First-principles data

crystal, symmetry, case, theory, surface formation energy [J/m^2]
tetragonal Ti3NiZn2(001) surface, "P4mm, #99", without spin polarization, r2SCAN+rVV10, 2.05